DFT results

Formula & System & Method & Remark & Result \\
\hline
OH-terminated α-cristobalite SiO2(101) (single silanols, 4.9 OH/nm²) & (cyclopentadienyl)tris(dimethylamido)hafnium adsorbed, lateral cell area 1.63 nm², under 10 Pa of gas & transition-state theory on r2SCAN+rVV10 & not checked against measurements & log10 of the fractional coverage of physisorbed or chemisorbed intact molecules in equilibrium with the gas at 250 °C, not counting reactions -5.5 \\
bare TiN(100) surface & reaction [C7H8N]* + Ru(tmm)(CO)3 → [C7H8N]Ru(tmm)(CO)2* + CO (Ru(tmm)(CO)3 = tricarbonyl(trimethylenemethane)ruthenium) at a full inhibitor layer of p-toluidine (bound by toluidine → C7H8N* + ½ H2; 5.6 per nm²), less one molecule per cell,, lateral cell area 1.78 nm², under 10 Pa of gas & transition-state theory on r2SCAN+rVV10 & not checked against measurements; from a constrained structure, not a true saddle; its electronic state is in doubt; with estimated vibrations & log10 of the first-order pre-exponential factor for reaction of the adsorbed species in s⁻¹ at 250 °C 11.3; base-10 logarithm of the unimolecular rate constant from the adsorbed state in s⁻¹ at 250 °C -77.0 \\
chlorinated monoclinic HfO2(-111) slab with a terminal Cl density of 2.3 nm⁻² and a bridging Cl density of 6.9 nm⁻² & methoxo(methyl)bis(methylcyclopentadienyl)hafnium adsorbed, in-plane cell area 1.31 nm² & transition-state theory on ωB97M-V//r2SCAN+rVV10 & not checked against measurements; includes the strain of a crowded layer & activation energy for molecular desorption from the Arrhenius equation at 250 °C 0.78 eV; log10 k_des (k_des in s⁻¹) for desorption of the intact molecule at 150 °C 9.4; log10 k_des (k_des in s⁻¹) for desorption of the intact molecule at 250 °C 11.2; log10 k_des (k_des in s⁻¹) for desorption of the intact molecule at 350 °C 12.4 \\
clean tungsten (110) surface & reaction HfCp(OMe)3 → Hf(C5H5)(OMe)2* + OMe* (HfCp(OMe)3 = (cyclopentadienyl)trimethoxohafnium) at a full inhibitor layer of butanethiol (bound by BuSH → C4H9S* + ½ H2; 6.1 per nm²), lateral cell area 1.48 nm², under 10 Pa of gas & transition-state theory on rev-vdW-DF2//r2SCAN+rVV10 & not checked against measurements; from a constrained structure, not a true saddle; the inhibitors move aside, over an unknown barrier; with estimated vibrations & base-10 logarithm of the unimolecular rate constant from the adsorbed state in s⁻¹ at 250 °C -68.9 \\